At the r²SCAN+rVV10 level, C38H32Cl4Si2 [#2] shows a shortest C–H distance of 1.08 Å, a shortest C–C distance of 1.21 Å, a shortest C–Cl distance of 1.74 Å and a shortest Si–C distance of 1.83 Å. At the r²SCAN level, Ca3Rh2Zn9 [#71] shows a shortest Zn–Zn distance of 2.52 Å, a shortest Rh–Zn distance of 2.60 Å, a shortest Ca–Zn distance of 2.98 Å and a shortest Ca–Rh distance of 3.00 Å.